First-principles data

S3Ta [C2/m, monoclinic]
functional: r2SCAN+rVV10
single-axis rms displacement u_rms (Ta, 0 K): 0.030 Å
single-axis rms displacement u_rms (S, 0 K): 0.048 Å

GeNb2O6 [R3, rhombohedral]
functional: r²SCAN
remark: signs depend on the cell's orientation
piezoelectric polarisation per unit strain, e11: 0.02 C/m²
piezoelectric polarisation per unit strain, e14: -0.01 C/m²
piezoelectric polarisation per unit strain, e15: -0.45 C/m²
piezoelectric polarisation per unit strain, e22: 0.63 C/m²
piezoelectric polarisation per unit strain, e31: -0.10 C/m²
piezoelectric polarisation per unit strain, e33: 0.14 C/m²